First-principles data

Al₃As₂PO₁₂ in C2 by r²SCAN (remark: doubtful: it includes the strain energy of another functional's geometry) -> E_mix (ref. AlAsO₄ and AlPO₄, both P3121) 0.938 meV/atom